Simulation summary

Within MACE-MPA-0+D3(BJ) (machine-learned potential), Mo2S2SeTe in No. 6 is found to have a softest optical mode frequency at q = 0 (negative if unstable) of 89.09 cm⁻¹.